formula; space group; theory; remark; result
Pt₂LaGe₂(010) slab; No. 14; r2SCAN meta-GGA; perhaps lowered by a distortion; surface formation energy 1.15 J/m2
SnCa₃Te₄; No. 123; r²SCAN+rVV10; -; cell volume per atom 32.1 Å3/atom